Computed values

r2SCAN+rVV10 predicts that Ba2RuIrGe2 (P-4m2) has a Fermi-level density of states of 0.54 per eV per atom.
r2SCAN+rVV10 predicts that C10H32CuN2O14P4 (P-1) has a formation energy from the elements of -0.81 eV per atom.
r²SCAN gives CrFe2Rh5 (Pbam) an average QTAIM charge of Cr of 0.90 e, an average QTAIM charge of Fe of 0.66 e and an average QTAIM charge of Rh of -0.44 e.
r2SCAN+U gives Bi2NiOsO8 (P-1) a principal component of the electric field gradient at the bismuth site of -40.1 ×10²¹ V/m², a Bi-site field-gradient asymmetry parameter of 0.54, a magnitude of the Bi quadrupole coupling constant of 409 MHz, a highest ν_NQR(Bi) of 66.6 MHz, a principal component of the electric field gradient at the nickel site of -8.70 ×10²¹ V/m² and a Ni-site field-gradient asymmetry parameter of 0.27.
r2SCAN+rVV10 gives NaTa2Te4 (C2/m) a CIE 1976 lightness of 64, a CIELAB red-green coordinate a* of 3, a b* (CIELAB color) of -1 and a metric chroma C*_ab of 3.
r²SCAN predicts that PbHf3O8 (P2) has a valence-band separation E_v1 − E_v2 of 0.01 eV.
r2SCAN shifted to the HSE06 gap gives CuScSnS3 (P21/m) a computed absorption edge offset above E_g of 0.71 eV, a direct absorption edge (α = 10 μm⁻¹) of 2.93 eV, a direct contribution to the absorption coefficient at 589 nm of 0.053 per μm and a theoretical maximum power conversion efficiency of a 0.5 μm thick solar cell from direct absorption of 11.0 %.
r2SCAN+rVV10 predicts that Ga4SnSb2Te (I-42m) has a ΔE_hull of 21 meV atom⁻¹, a cohesive energy E_c of 3.15 eV per atom, a ρ of 5.51 g/cm³ and a formation energy per atom including spin-orbit coupling of -0.184 eV per atom.
HSE predicts that Zn2VIO7 (Pc) has a computed energy band gap of 4.24 eV.
r2SCAN shifted to the HSE06 gap predicts that Al2SnO(BO3)2 (R32) has a direct absorption edge (α = 1 μm⁻¹) of 5.18 eV, a computed absorption edge offset above E_g of 0.12 eV, a direct absorption edge (α = 10 μm⁻¹) of 5.18 eV, a direct contribution to the absorption coefficient at 589 nm of 0.00 per μm and a theoretical maximum power conversion efficiency of a 0.5 μm thick solar cell from direct absorption of 0.0 %.
r2SCAN+rVV10 predicts that Ba2SrGa2As4 (C2/m) has an As 4s-band center vs. VBM (occupied states) of -10.22 eV, an arsenic 4p occupation number per atom of 4.3 and an As 4p-band center vs. VBM (occupied states) of -2.18 eV.
r²SCAN predicts that BeSnN2 (Pna21) has a hydrostatic pressure coefficient of the energy gap of 16.1 meV/GPa, a computed volume deformation potential of the band gap a_V of -2.73 eV, a computed change in the smallest direct energy gap per unit volumetric strain of -2.73 eV and a K of 169 GPa.
r2SCAN+rVV10 gives Cs2KInCl5 (Cmc21) a formation energy from the elements of -1.95 eV per atom.
r2SCAN+U predicts that BaCo2(PO4)2 (P-3) has a C11 of 111 GPa, a C12 of 69.5 GPa, a C13 of 60.1 GPa, a C33 of 105 GPa, a C44 of 22.5 GPa and a C14 of 7.5 GPa.
HSE predicts that AgPtInO4 (Imma) has a computed energy band gap of 1.98 eV.
r²SCAN predicts that Ba2Mg2GeSi (P4mm) has an interband part of Im ε(ω) at a photon energy of 3 eV of 17 and an interband part of Im ε(ω) at a photon energy of 5 eV of 5.1.